DFT results

Cd<sub>6</sub>SSe<sub>5</sub> (#8), neutral Cd-site vacancy (V<sub>Cd</sub>) (site 4 of 6), supercell size: 24 atoms / r2SCAN meta-GGA (remark: doubtful: the moment doesn't fit the electron count, so bands are partly filled on this k-mesh) / total spin magnetic moment of the cell: 1.489 μ_B / largest single-site spin moment (m<sub>max</sub>): 0.242 μ_B
Hg<sub>2</sub>MgLi<sub>4</sub>Ge(11-20) surface (#160), 6.8 Å thick / r²SCAN+SOC (remark: doubtful) / DOS within ~0.2 eV of E<sub>F</sub>: 0.368 states/eV per atom
Pd<sub>2</sub>YSb<sub>2</sub>(100) surface (#129), 6.7 Å thick / DFT (PBE) / work function φ: 3.9 eV
In4Al2As3Sb3 (P1) / DFT (PBE) / lattice constant a: 4.422 Å / lattice parameter b: 7.637 Å / unit cell dimension c: 11.69 Å
AlNb<sub>2</sub>C MAX phase(10-10) surface, 8.1 Å thick / DFT (PBE) / DOS within ~0.2 eV of E<sub>F</sub>: 0.666 states/eV per atom
ZnMgO<sub>2</sub> (#156), N on the O site (N<sub>O</sub>) (next to 3 Mg and 1 Zn), doped with 8.33% nitrogen and biaxially strained by +0.8% in the (0001) plane / DFT (PBE) / total spin magnetic moment of the cell: 0.997 μ_B
PtLi (#187) / RPBE / DOS within ~0.2 eV of E<sub>F</sub>: 0.315 states/eV per atom / average Fermi velocity: 8.654 10⁵ m/s
zinc-blende BN(110) surface, 14.0 Å thick / RPBE / ionisation energy: 6.6 eV
InGaAlAs3 (P3m1), (11-20) surface, 6.2 Å film / DFT (PBE) / mean nearest-neighbour distance: 2.504 Å / slab thickness between the outermost nuclei: 4.929 Å / minimum distance between any two atoms: 2.451 Å
B2 AlRu / DFT (PBEsol) / DOS within ~0.4 eV of E<sub>F</sub>: 0.729 states/eV per atom
In3Sb3SeTe4S4 (Cm) / MACE-MPA-0+D3(BJ) (machine-learned potential) / speed of sound (shear waves, polycrystal): 1.407 km/s / elastic Debye temperature θ<sub>D</sub>: 156.6 K
CoPdNi2 (C2/m), (010) surface, 6.5 Å film / EAM (force field) / surface energy per unit area: 1.9 J/m^2
SrBa<sub>3</sub>S<sub>4</sub> (#221) / DFT (PBE) / total (electronic + ionic) dielectric constant: 17
NbW (Cmmm) / PBEsol+SOC / DOS within ~0.2 eV of E<sub>F</sub>: 0.644 states/eV per atom / average Fermi velocity: 7.151 10⁵ m/s
TiZr<sub>2</sub>Si<sub>3</sub>O<sub>12</sub> (#3) / DFT-LDA / volume: 15 Å³ per atom
LiNa<sub>3</sub>S<sub>4</sub>(11-20) surface (#187), 4.3 Å thick / vdW-DF (remark: doubtful: it includes the strain energy of another functional's geometry) / surface energy per unit area: 0.5 J/m^2
HfWO4 (Cmmm), (010) surface, 6.9 Å film / r2SCAN meta-GGA / DOS within ~0.2 eV of E<sub>F</sub>: 0.397 states/eV per atom
ZnMg<sub>3</sub>Cd<sub>8</sub>Pt<sub>2</sub>Pd<sub>2</sub> (#42) / r2SCAN meta-GGA / DOS within ~0.4 eV of E<sub>F</sub>: 0.348 states/eV per atom
SrTe2 (Pa-3), (001) surface, 15.9 Å film / HSE06@PBE / CBM depth below vacuum: 3.2 eV
SiGe (Pmma), Ga substituting for Ge (next to 2 Ge and 2 Si), 1 in 16 / DFT (PBEsol) (remark: doubtful: it includes the strain energy of another functional's geometry) / ΔE<sub>sub</sub>: 0.4 eV
corundum-type In<sub>2</sub>S<sub>3</sub>(10-11) surface, 11.0 Å thick / PBE+D3 (remark: doubtful: it includes the strain energy of another functional's geometry) / surface energy per unit area: 0.5 J/m^2
MoNbSe<sub>4</sub> (#51), sheet, 1L / PBE+D3(BJ) / cleaving energy: 0.6 J/m^2
TaNbAl6 (C2/m), Fe substituting for Al (next to 8 Al, 2 Nb and 2 Ta), 1 in 18 / DFT (PBEsol) / lattice constant a: 9.325 Å / lattice parameter b: 3.823 Å / unit cell dimension c: 7.650 Å / mean dopant-site bond length (CN = 12): 2.783 Å / relative change in volume per atom: -0.489 %
orthorhombic FeTe<sub>2</sub>(010) surface, 12.5 Å thick / r2SCAN meta-GGA (remark: doubtful) / DOS within ~0.2 eV of E<sub>F</sub>: 0.411 states/eV per atom